Simulation summary

Calculations on In substituting for W in NbWTe4 (space group P-3m1) (1 in 6) with HSE03 yield a density of states within about 0.4 eV of the Fermi level of 0.574 states/eV per atom.
With PET-MAD-S 1.6 (machine-learned potential), we obtain for a (10$\bar{1}$0) slab of rhombohedral Sc$_4$IrCu$_2$Al (space group R$\bar{3}$m) (thickness t = 6.6 Å) a surface energy of 1.67 J/m².